DFT results

zinc-blende ZnS (F-43m), Ag on Zn's site next to interstitial H, charge 0, C3v symmetry by RPBE at r2SCAN's lattice => length of the H–S bond at the defect center in a supercell of 64 lattice sites with single-k-point sampling 1.376 angstrom